First-principles data

According to MN15-L, As3 B4 Ga2 Sb3 (space group P3m1, trigonal) (remark: doubtful) has an electron effective mass of 0.33 m_0.
At the mBJ level, Ba3SrGe2O8 (space group Amm2) (+1.5% shear strain between [100] and [010]) shows an electron effective mass of 0.51 m_0.
According to LDA, chalcopyrite zinc silicon phosphide (space group I-42d, tetragonal) (-0.8% (001) biaxial strain) (remark: doubtful) has an electron effective mass of 0.34 m_0. When unstrained ZnSiP2 (I-42d) is measured, the electron mass is 0.11 m_e (300 K, Hall effect).
At the vdW-DF-cx level, As2 In7 P5 (space group I-4m2, tetragonal) shows an electron effective mass of 0.03 m_0.
At the TASK level, strontium pyrotantalate (space group Cmc21, orthorhombic) shows an electron effective mass of 0.80 m_0.
According to rVV10, benzonitrile (space group Pc, monoclinic) has an electron effective mass of 2.20 m_0.
At the PBEsol level, Al4 Ge1 O10 Zr1 (space group Amm2, orthorhombic) shows an electron effective mass of 0.54 m_0.
At the TASK level, Ag1 Al1 Cd2 Se4 (space group Cm, monoclinic) shows an electron effective mass of 0.19 m_0.
According to PBEsol, Al6 Si5 (space group R-3c, rhombohedral) (in the unit cell of Al6Ge5) has an electron effective mass of 0.24 m_0.
At the revTPSS level, Be2 Hg2 Mg1 Te5 (space group I-4m2, tetragonal) shows an electron effective mass of 0.11 m_0.
At the vdW-DF level, O7 Pb1 Si2 Zr1 (space group C2, monoclinic) (in the unit cell of CaZrSi2O7) (remark: doubtful) shows an electron effective mass of 1.09 m_0.
According to r2SCAN, Mg2 O8 P2 Sr1 (space group P-3, trigonal) has an electron effective mass of 0.51 m_0.
According to r2SCAN, C6H12N3OP (space group R3m, rhombohedral) (under 4 GPa) has an electron effective mass of 0.93 m_0.
According to TASK, Ag1 Li1 O4 S1 (space group I-4, tetragonal) has an electron effective mass of 0.68 m_0.
According to HSE06, Zn4SSe3 (space group Pmm2) has an electron effective mass of 0.15 m_0.
At the rev-vdW-DF2 level, Al4 Ge4 S1 Te3 (space group Pm, monoclinic) shows an electron effective mass of 0.12 m_0.